Within r²SCAN, Mg2FeZnGe2 in P4/nmm is found to have a bulk modulus of 75 GPa.